When MgZnSSe in No. 160 (under 0.5 GPa pressure) is calculated with r2SCAN, the atomic volume is 23 Å3/atom.

We ran r2SCAN on TiCu₂Ga in No. 194 and found that its D_calc is 7.373 g cm⁻³, its average nearest-neighbor distance is 2.484 angstrom, its cell length a is 4.079 angstrom, its c is 7.649 angstrom and its mean Cu-site bond distance (CN = 11) is 2.597 angstrom.